DFT results

Calculations on a (10-110) slab of Ba2CaB6O12 (R-3c) (terminated by O over O and O) with r2SCAN yield an E_surf of 0.44 J m-2.